At the r2SCAN meta-GGA level, Fe2Co13 (space group P-1) shows a resistivity–mean free path product along the worst axis of 8.52 ×10⁻¹⁶ Ω m² and a transport spin polarization of 68 %. At the r2SCAN meta-GGA level, Y2Ta4Zn3C3 (space group C2/c) shows a resistivity–mean free path product along the worst axis of 35.9 ×10⁻¹⁶ Ω m². According to r2SCAN meta-GGA, Zr6TaIn5 (space group Cmmm) has a resistivity–mean free path product along the worst axis of 33.5 ×10⁻¹⁶ Ω m². According to r2SCAN meta-GGA, Zn5Ga8Al (space group I-4) has a resistivity–mean free path product along the worst axis of 16.8 ×10⁻¹⁶ Ω m². At the r2SCAN meta-GGA level, Ca2Pd4BiSb3 (space group P-4m2) shows a resistivity–mean free path product along the worst axis of 24.9 ×10⁻¹⁶ Ω m². At the r2SCAN meta-GGA level, Ni2AuSe4 (space group P-1) shows a resistivity–mean free path product along the worst axis of 42.5 ×10⁻¹⁶ Ω m². According to r2SCAN meta-GGA, RuIr2 (space group I4/mmm) has a resistivity–mean free path product along the worst axis of 6.29 ×10⁻¹⁶ Ω m². According to r2SCAN meta-GGA, HfCrCo (space group Amm2) has a resistivity–mean free path product along the worst axis of 29.1 ×10⁻¹⁶ Ω m² and a transport spin polarization of 5 %. At the r2SCAN meta-GGA level, SrAg6Si2 (space group P4/mmm) shows a resistivity–mean free path product along the worst axis of 17.0 ×10⁻¹⁶ Ω m². According to r2SCAN meta-GGA, TaNb6Mo5 (space group Cmmm) has a resistivity–mean free path product along the worst axis of 9.47 ×10⁻¹⁶ Ω m². According to r2SCAN meta-GGA, BaNi9P5 (space group P6_3/mmc) has a resistivity–mean free path product along the worst axis of 35.5 ×10⁻¹⁶ Ω m². At the r2SCAN meta-GGA level, LaRhAl4 (space group Pmma) shows a resistivity–mean free path product along the worst axis of 51.9 ×10⁻¹⁶ Ω m². At the r2SCAN meta-GGA level, La2Ni3As4 (space group P-4m2) shows a resistivity–mean free path product along the worst axis of 24.1 ×10⁻¹⁶ Ω m². At the r2SCAN meta-GGA level, YPt2GaAl (space group I-4m2) shows a resistivity–mean free path product along the worst axis of 15.7 ×10⁻¹⁶ Ω m². At the r2SCAN meta-GGA level, Ca6PtAu (space group Amm2) shows a resistivity–mean free path product along the worst axis of 25.9 ×10⁻¹⁶ Ω m². At the r2SCAN meta-GGA level, Ca2Rh3IrGa4 (space group P-4m2) shows a resistivity–mean free path product along the worst axis of 37.0 ×10⁻¹⁶ Ω m². At the r2SCAN+rVV10 level, GaSnBi2 (space group P4/mmm) shows a resistivity–mean free path product along the worst axis of 10.1 ×10⁻¹⁶ Ω m². At the r2SCAN+rVV10 level, CaAg2Bi2 (space group Cmcm) shows a resistivity–mean free path product along the worst axis of 24.0 ×10⁻¹⁶ Ω m². According to r2SCAN meta-GGA, ThCoBN (space group P4/nmm) has a resistivity–mean free path product along the worst axis of 15.6 ×10⁻¹⁶ Ω m². According to r2SCAN meta-GGA, La4Ir2Pd (space group C2/m) has a resistivity–mean free path product along the worst axis of 21.8 ×10⁻¹⁶ Ω m². According to r2SCAN meta-GGA, NbCrB2 (space group Amm2) has a resistivity–mean free path product along the worst axis of 12.9 ×10⁻¹⁶ Ω m². At the r2SCAN meta-GGA level, Ba2RhPtSn4 (space group Amm2) shows a resistivity–mean free path product along the worst axis of 30.3 ×10⁻¹⁶ Ω m². At the r2SCAN meta-GGA level, Mg2IrB6 (space group Pbam) shows a resistivity–mean free path product along the worst axis of 199 ×10⁻¹⁶ Ω m². At the r2SCAN meta-GGA level, Y2Ni3Zn (space group P6_3/mmc) shows a resistivity–mean free path product along the worst axis of 21.5 ×10⁻¹⁶ Ω m². According to r2SCAN meta-GGA, CaPtZn3 (space group Cmcm) has a resistivity–mean free path product along the worst axis of 20.0 ×10⁻¹⁶ Ω m². At the r2SCAN+rVV10 level, TaSe2 (space group C2/m) shows a resistivity–mean free path product along the worst axis of 72.5 ×10⁻¹⁶ Ω m². At the r2SCAN meta-GGA level, TaCr2Si6 (space group C222) shows a resistivity–mean free path product along the worst axis of 285 ×10⁻¹⁶ Ω m². At the r2SCAN meta-GGA level, Sc3FePd2 (space group P4/mmm) shows a resistivity–mean free path product along the worst axis of 16.6 ×10⁻¹⁶ Ω m² and a transport spin polarization of 43 %. At the r2SCAN meta-GGA level, Ba2MgAg3 (space group Fmmm) shows a resistivity–mean free path product along the worst axis of 27.3 ×10⁻¹⁶ Ω m². At the r2SCAN meta-GGA level, CoGa2Al (space group Cmcm) shows a resistivity–mean free path product along the worst axis of 21.9 ×10⁻¹⁶ Ω m². According to r2SCAN meta-GGA, La2ZnScSe5 (space group Cmc2_1) has a resistivity–mean free path product along the worst axis of 503 ×10⁻¹⁶ Ω m². At the r2SCAN meta-GGA level, La2Co4Ge3Sb (space group P4mm) shows a resistivity–mean free path product along the worst axis of 26.0 ×10⁻¹⁶ Ω m².